Computed values

HSE06-D3(BJ) on r²SCAN+rVV10 geometries predicts that a bilayer of MoSiGeN4 (N-Ge-N-Mo-N-Si-N from the bottom) on MoSiGeN4 (N-Si-N-Mo-N-Ge-N from the bottom) in AbBcBbA AbBcBbA stacking (bottom-up stacking notation, uppercase anions) (remark: not checked against measurements; sensitive to the layer spacing, which this method didn't relax) has an E − E(AbBcBbA BcCaCcB) of 93.96 meV per unit cell. r²SCAN+rVV10 gives a bilayer of MoSiGeN4 (N-Ge-N-Mo-N-Si-N from the bottom) on WSi2N4 in AbBcBbA AbBcBbA stacking (bottom-up stacking notation, uppercase anions, strained into a commensurate 1×1 cell) (remark: not checked against measurements) an E − E(AbBcBbA BcCaCcB) of 70.53 meV per unit cell, a perpendicular distance between facing atomic planes of neighbouring layers of 3.429 Å and an electrostatic potential of the top vacuum region relative to the bottom one of 564.0 mV. optB86b-vdW predicts that a parallel bilayer of MoGe2N4 in AbBcBbA AbBcBbA stacking (bottom-up stacking notation, uppercase anions) (remark: not checked against measurements) has an E − E(AbBcBbA BcCaCcB) of 69.47 meV per unit cell and a perpendicular distance between facing atomic planes of neighbouring layers of 3.431 Å.